Within r2SCAN+rVV10, the etch step ClF3(g) → ClF (near the surface, with no covalent bond to it) + 2 F (each on 1 Ge) (ClF3 breaking its Cl-F bond) on bare Ge(111), with adatoms and rest atoms (2×2) (1.66 nm² cell) (remark: its k-points omit Γ, so the gap may be too wide) is found to have a HOMO level of the slab before the etch step (E_vac = 0) of -4.79 eV and a slab LUMO energy vs. vacuum before the reaction step of -4.20 eV.

The etch step (*O)3SiCl + HF(g) + NH3(g) → (*O)2SiClF + *OH + NH3(g) (HF breaking the Si-O back bond, with NH3 as the proton's relay) on α-cristobalite SiO2(101) with 4.9 Cl per nm² (1.63 nm² cell) was studied in r2SCAN+rVV10, where its HOMO level of the slab before the etch step (E_vac = 0) equals -8.57 eV, its slab LUMO energy vs. vacuum before the reaction step equals -1.77 eV, its slab HOMO energy vs. vacuum after reaction, with any gas-phase product removed equals -8.40 eV and its E_LUMO − E_vac of the slab (after the step, any gaseous product desorbed) equals -1.76 eV.

The reaction N-Ta(NH2)(NMe2)3* + NH3 → N-Ta(NH2)2(NMe2)2* + HNMe2 (co-reactant's ligand exchange; following N-H* + Ta(NMe2)5 → N-Ta(NMe2)4* + HNMe2 and then N-Ta(NMe2)4* + NH3 → N-Ta(NH2)(NMe2)3* + HNMe2; the grafted Ta is bonded to one NH of the surface) on β-phase Si₃N₄(0001) at coverages of 6.0 NH₂ nm⁻² and 6.0 NH nm⁻² (1.50 nm² supercell) was studied in r2SCAN+rVV10, where its E_HOMO (slab, vs. vacuum, before reaction) equals -4.34 eV, its energy of the slab's lowest unoccupied state relative to the vacuum level before reaction equals -1.00 eV and its μz(TS) − μz(initial surface) per cell with z pointing out of the surface equals -0.09 e Å.